At the PBEsol ΔSCF on r²SCAN+rVV10 geometries level, an O atom (in C5MoO5; bonded to C; O-C 1.15 Å) of the adsorbed product of the step Mo(CO)6 → Mo(CO)5* + CO on hydroxylated monoclinic HfO$_{2}$($\bar{1}$11) surface (2.3 terminal OH/nm², 2.3 bridging OH/nm²) (coverage 0.76 per nm²) (remark: not checked against measurements; the product may have lower forms) shows a core-level O 1s binding-energy shift (relative to O bonded to C in gaseous hexacarbonylmolybdenum) of -2.01 eV.